Calculated properties

tetragonal ordered Hf0.5Zr0.5O2 in I41md, neutral Hf vacancy (V_Hf), 48 atoms per supercell / DFT (LDA) (remark: doubtful: the moment doesn't fit the electron count, so bands are partly filled on this k-mesh) / total magnetization of the cell: 3.072 μ_B / maximum local spin moment: 0.569 μ_B
tetragonal magnesium zinc oxide Mg5ZnO6 in P4/mmm, Ag-for-Zn substitution (Ag_Zn), substitution level 1/4 / r2SCAN+rVV10 (remark: doubtful: the moment doesn't fit the electron count, so bands are partly filled on this k-mesh) / total magnetization of the cell: 0.750 μ_B / maximum local spin moment: 0.290 μ_B
trigonal ordered In0.25Ga0.625Al0.125P in P3m1, neutral P vacancy (V_P) (site 3 of 8), 48 atoms per supercell / DFT (r2SCAN) / total magnetization of the cell: 1 μ_B / maximum local spin moment: 0.161 μ_B
orthorhombic copper cobalt nickel oxide CuCoNiO4 in Imma, Cl-for-O substitution (Cl_O) (next to 1 Co, 1 Cu and 2 Ni), substitution level 1/16 / DFT (r2SCAN) / total magnetization of the cell: 1 μ_B
NbCl2BrI in Immm, S substituting for Cl, 1 in 12 / r2SCAN+rVV10 / total magnetization of the cell: 1 μ_B / maximum local spin moment: 0.493 μ_B
trigonal ordered Mg0.25Zn0.75S0.5Se0.5 in P3m1, neutral Zn self-interstitial (Zn_i), 64 atoms per supercell / DFT (r2SCAN) / total magnetization of the cell: 0.000 μ_B / maximum local spin moment: 0.000 μ_B
tetragonal SrHfO3 in I4/mcm, K substituting for Sr, 1 in 6 / BEEF-vdW / total magnetization of the cell: 0.986 μ_B / maximum local spin moment: 0.066 μ_B
rhombohedral ordered Mg0.5Hg0.5O in R-3m, Ag-for-Hg substitution (Ag_Hg), substitution level 1/13 / r2SCAN+rVV10 / total magnetization of the cell: 0.997 μ_B / maximum local spin moment: 0.234 μ_B
trigonal strontium aluminum molybdenum oxide Sr3Al2MoO9 in P-3m1, N-for-O substitution (N_O) (next to 1 Al and 1 Mo), doped with 11.1% nitrogen / DFT (r2SCAN) / total magnetization of the cell: 0.961 μ_B / maximum local spin moment: 0.161 μ_B
orthorhombic calcium indium nitride Ca3InN3 in Cmcm, neutral Ca vacancy (V_Ca) (site 2 of 2), 28 atoms per supercell / DFT-PBEsol (remark: doubtful: the moment doesn't fit the electron count, so bands are partly filled on this k-mesh) / total magnetization of the cell: 1.487 μ_B / maximum local spin moment: 0.263 μ_B
chalcopyrite MgSiP2 in I-42d, Nb-for-Mg substitution (Nb_Mg), substitution level 1/10 / mBJ / total magnetization of the cell: 1 μ_B / maximum local spin moment: 0.697 μ_B
cubic ordered KTa0.75Nb0.25O3 in Im-3m, Zr-for-Ta substitution (Zr_Ta), substitution level 1/6 / HISS (remark: doubtful) / total magnetization of the cell: 1 μ_B
triclinic K2WO3S in P-1, Sb-for-S substitution (Sb_S), substitution level 1/4 / MVS / total magnetization of the cell: 1.008 μ_B / maximum local spin moment: 0.331 μ_B
SbTeCl, neutral Sb vacancy (V_Sb) in a sheet, 36 atoms per supercell / LAK / total magnetization of the cell: 1 μ_B / maximum local spin moment: 0.202 μ_B
cubic Y2O3 in Ia-3, Ba substituting for Y (site 1 of 2), 1 in 16 / SOGGA / total magnetization of the cell: 0.996 μ_B / maximum local spin moment: 0.064 μ_B
scrutinyite (PbO2), Fe-for-Pb substitution (Fe_Pb), substitution level 1/8 / rVV10 (remark: doubtful: the moment doesn't fit the electron count, so bands are partly filled on this k-mesh) / total magnetization of the cell: 2.468 μ_B / maximum local spin moment: 1.870 μ_B
NiAs-type BaO, Gd-for-Ba substitution (Gd_Ba), substitution level 1/18 / hybrid DFT (HSE06) (remark: doubtful) / total magnetization of the cell: 7.25 μ_B / maximum local spin moment: 6.964 μ_B
Ba2CuWO6 in I4/mmm, neutral O vacancy (5-fold site), 30-atom cell / DFT (r2SCAN) / total magnetization of the cell: 1 μ_B / maximum local spin moment: 0.401 μ_B
cubic antiperovskite Ca3GeO in Pm-3m, C-for-O substitution (C_O), doped with 25% carbon / N12 (remark: doubtful: the moment doesn't fit the electron count, so bands are partly filled on this k-mesh) / total magnetization of the cell: 0.889 μ_B / maximum local spin moment: 0.321 μ_B
orthorhombic InAl2NP2 in Imm2, Cd-for-In substitution (Cd_In), substitution level 1/5 / DFT-PBEsol (remark: doubtful) / total magnetization of the cell: 0.160 μ_B / maximum local spin moment: 0.011 μ_B
orthorhombic HgO, Mn-for-Hg substitution (Mn_Hg), substitution level 1/16 / rVV10 (remark: doubtful: the moment doesn't fit the electron count, so bands are partly filled on this k-mesh) / total magnetization of the cell: 3.963 μ_B / maximum local spin moment: 3.133 μ_B
SrCa3Sn4O12 in Pm, In substituting for Sn (site 2 of 2), 1 in 8 / vdW-DF2 / total magnetization of the cell: 0.940 μ_B / maximum local spin moment: 0.119 μ_B
NiBiAsO5 in P-1, neutral Bi vacancy, 32-atom cell / DFT (r2SCAN) (remark: doubtful) / total magnetization of the cell: 7 μ_B / maximum local spin moment: 1.839 μ_B
trigonal ordered Ga0.5Al0.5As in P3m1, neutral As vacancy (V_As) (site 5 of 6), 48 atoms per supercell / r2SCAN+D3(BJ)-ATM (remark: doubtful: the moment doesn't fit the electron count, so bands are partly filled on this k-mesh) / total magnetization of the cell: 0.778 μ_B / maximum local spin moment: 0.066 μ_B